Calculated properties

r²SCAN predicts that S5Sc6Se (space group #12) has a colour CIELAB (L*) of 82, a colour CIELAB (a*) of -6, a colour CIELAB (b*) of 41 and a colour CIELAB (C*) of 41.
r²SCAN predicts that intermetallic Rh3Al (space group #194) has a colour CIELAB (L*) of 86, a colour CIELAB (a*) of 1, a colour CIELAB (b*) of 7 and a colour CIELAB (C*) of 7.
r²SCAN gives intermetallic Pd6Zn (space group #166) a colour CIELAB (L*) of 83, a colour CIELAB (a*) of 0.00, a colour CIELAB (b*) of 4 and a colour CIELAB (C*) of 4.
r²SCAN gives intermetallic CuAu2Zn8 (space group #12) a colour CIELAB (L*) of 86, a colour CIELAB (a*) of 6, a colour CIELAB (b*) of 3 and a colour CIELAB (C*) of 7.
r²SCAN gives La3N2Br (space group P63/mmc) a colour CIELAB (L*) of 42, a colour CIELAB (a*) of 28, a colour CIELAB (b*) of -9 and a colour CIELAB (C*) of 29.
r²SCAN predicts that intermetallic Mn3Al (space group #47) has a colour CIELAB (L*) of 79, a colour CIELAB (a*) of 1, a colour CIELAB (b*) of 2 and a colour CIELAB (C*) of 2.
r²SCAN predicts that intermetallic Y4Mg3 (space group #191) has a colour CIELAB (L*) of 84, a colour CIELAB (a*) of -3, a colour CIELAB (b*) of 3 and a colour CIELAB (C*) of 4.
r²SCAN predicts that CaCu2Si (space group P63/mmc) has a colour CIELAB (L*) of 78, a colour CIELAB (a*) of 6, a colour CIELAB (b*) of 13 and a colour CIELAB (C*) of 14.
r²SCAN gives intermetallic Y2RuZn4 (space group #129) a colour CIELAB (L*) of 79, a colour CIELAB (a*) of 4, a colour CIELAB (b*) of -1 and a colour CIELAB (C*) of 4.
r²SCAN gives intermetallic Y3PdGa5 (space group #189) a colour CIELAB (L*) of 79, a colour CIELAB (a*) of 0.00, a colour CIELAB (b*) of 1 and a colour CIELAB (C*) of 1.
r²SCAN predicts that intermetallic CaYPt (space group #12) has a colour CIELAB (L*) of 78, a colour CIELAB (a*) of -3, a colour CIELAB (b*) of 14 and a colour CIELAB (C*) of 15.
r²SCAN gives MgPd4Bi (space group C2/m) a colour CIELAB (L*) of 81, a colour CIELAB (a*) of 0.00, a colour CIELAB (b*) of 6 and a colour CIELAB (C*) of 6.
r²SCAN predicts that IrLaPSi (space group #129) has a colour CIELAB (L*) of 70, a colour CIELAB (a*) of -2, a colour CIELAB (b*) of -3 and a colour CIELAB (C*) of 4.
r²SCAN predicts that intermetallic Sc3Rh3Ga8 (space group #71) has a colour CIELAB (L*) of 77, a colour CIELAB (a*) of 0.00, a colour CIELAB (b*) of -1 and a colour CIELAB (C*) of 1.
r²SCAN predicts that Ti2MnSi2 (titanium manganese silicide) (space group #71) has a colour CIELAB (L*) of 75, a colour CIELAB (a*) of 0.00, a colour CIELAB (b*) of 0.00 and a colour CIELAB (C*) of 0.00.
r2SCAN+rVV10 predicts that In3BiSe (indium bismuth selenide) (space group #11) has a colour CIELAB (L*) of 78, a colour CIELAB (a*) of -1, a colour CIELAB (b*) of -2 and a colour CIELAB (C*) of 2.
r²SCAN predicts that Tb3Se4 (space group I-43d) has a colour CIELAB (L*) of 52, a colour CIELAB (a*) of 6, a colour CIELAB (b*) of -11 and a colour CIELAB (C*) of 13.
r²SCAN predicts that intermetallic SrCu2Al (space group #160) has a colour CIELAB (L*) of 82, a colour CIELAB (a*) of -5, a colour CIELAB (b*) of 10 and a colour CIELAB (C*) of 12.
r²SCAN gives intermetallic Ba2Ag3ZnIn4 (space group #115) a colour CIELAB (L*) of 85, a colour CIELAB (a*) of -1, a colour CIELAB (b*) of 15 and a colour CIELAB (C*) of 15.
r²SCAN gives HfGa (space group Cmcm) a colour CIELAB (L*) of 72, a colour CIELAB (a*) of 1, a colour CIELAB (b*) of 7 and a colour CIELAB (C*) of 7.
r²SCAN gives NaLaCu2P2 (space group P-3m1) a colour CIELAB (L*) of 67, a colour CIELAB (a*) of 7, a colour CIELAB (b*) of 6 and a colour CIELAB (C*) of 9.
r²SCAN gives SrNi2In5 (space group Immm) a colour CIELAB (L*) of 78, a colour CIELAB (a*) of 4, a colour CIELAB (b*) of -2 and a colour CIELAB (C*) of 5.
r²SCAN predicts that intermetallic Zn2Ga4Al3 (space group #156) has a colour CIELAB (L*) of 98, a colour CIELAB (a*) of 0.00, a colour CIELAB (b*) of 0.00 and a colour CIELAB (C*) of 0.00.
r²SCAN predicts that intermetallic Mg3Au3Ga8 (space group #71) has a colour CIELAB (L*) of 87, a colour CIELAB (a*) of 0.00, a colour CIELAB (b*) of -1 and a colour CIELAB (C*) of 1.
r²SCAN gives Zr3Ni2PdAl3 (space group P-62m) a colour CIELAB (L*) of 81, a colour CIELAB (a*) of -1, a colour CIELAB (b*) of 2 and a colour CIELAB (C*) of 2.
r²SCAN gives LaMg4 (space group I4/m) a colour CIELAB (L*) of 88, a colour CIELAB (a*) of -4, a colour CIELAB (b*) of 5 and a colour CIELAB (C*) of 6.
r²SCAN predicts that P2SbSe3Y6 (space group #12) has a colour CIELAB (L*) of 52, a colour CIELAB (a*) of -2, a colour CIELAB (b*) of -11 and a colour CIELAB (C*) of 11.
r²SCAN gives SrLaPt2Ge4 (space group Amm2) a colour CIELAB (L*) of 73, a colour CIELAB (a*) of 1, a colour CIELAB (b*) of 0.00 and a colour CIELAB (C*) of 1.
r²SCAN predicts that CaTi4Ir5 (space group P4/mmm) has a colour CIELAB (L*) of 77, a colour CIELAB (a*) of 2, a colour CIELAB (b*) of 0.00 and a colour CIELAB (C*) of 2.
r²SCAN predicts that intermetallic PdIn (space group #12) has a colour CIELAB (L*) of 78, a colour CIELAB (a*) of 8, a colour CIELAB (b*) of -1 and a colour CIELAB (C*) of 8.
r²SCAN gives ZrAs2 (zirconium arsenide) (space group #62) a colour CIELAB (L*) of 76, a colour CIELAB (a*) of 0.00, a colour CIELAB (b*) of -1 and a colour CIELAB (C*) of 1.
r²SCAN gives Sr4Ag3In (space group Pmm2) a colour CIELAB (L*) of 82, a colour CIELAB (a*) of -3, a colour CIELAB (b*) of 9 and a colour CIELAB (C*) of 10.